We ran hybrid DFT (HSE06) on monoclinic CdSbSe2I(100) [C2/m] (13.5 Å film) and found that its calculated smallest direct gap is 1.280 eV. We ran DFT (PBEsol) on tantalum-site niobium (NbTa) in cubic ScTaFe4 intermetallic [F-43m] (1 in 4) and found that its density of states within about 0.4 eV of the Fermi level is 0.995 states/eV per atom, its spin polarisation near the Fermi level is -9.77 %, its net spin moment of the cell is 22.87 μB and its largest spin moment on one atom is 1.689 μB. When Bi substituting for Mo (site 2 of 2) in TiMo2S6 [Cm] (1 in 6) is calculated with DFT-LDA (remark: doubtful: it includes the strain energy of another functional's geometry), the substitution energy is 4.82 eV. We ran r2SCAN+rVV10 on boron-site gold (AuB) (site 1 of 2) in hexagonal boron nitride [P-6m2] (12.5% Au) (remark: doubtful) and found that its net spin moment of the cell is 0.389 μB and its largest spin moment on one atom is 0.080 μB. When the (11-20) surface of CoPd2Ni [R3m] (4.0 Å film) is calculated with DFT-LDA, the work function is 4.74 eV. We ran PBEsol+D3(BJ) on a neutral native aluminum interstitial (Al_i) in tetragonal BaAuAl6 intermetallic [P4/mmm] (32-atom cell, from the pure elements) (remark: doubtful: it includes the strain energy of another functional's geometry) and found that its defect formation energy is 0.75 eV. When tetragonal ordered Ba0.75Ca0.25 [P4/mmm] is calculated with DFT (PBEsol), the density of states within about 0.4 eV of the Fermi level is 1.501 states/eV per atom. When a neutral S vacancy in Zn3STe2 [P63mc] (36-atom cell) is calculated with hybrid DFT (HSE06), the mean outward shift of the defect site's first shell of neighbours is 0.103 Å and the largest shift of a host atom is 0.769 Å. When trigonal sulfur [P3_221] is calculated with r2SCAN+D3(BJ), the bulk modulus is 16 GPa. In experiments on S (orthorhombic, Fddd), the bulk modulus is 7.7 GPa. When monoclinic CuAgHgSnTe4 [C2] is calculated with HSE12, the calculated band gap is 0.55 eV. When arsenic-site antimony (SbAs) in tetragonal yttrium palladium arsenide YPdAs [P4/nmm] (1 in 8) is calculated with DFT (r2SCAN), the density of states within about 0.4 eV of the Fermi level is 0.114 states/eV per atom. When neutral titanium on the zirconium site (TiZr) in orthorhombic hafnium zirconium titanium nitride HfZr2Ti2N5 [Immm] (50-atom cell, from the pure elements) is calculated with hybrid DFT (HSE06) (remark: doubtful: it includes the strain energy of another functional's geometry), the defect formation energy is 0.24 eV.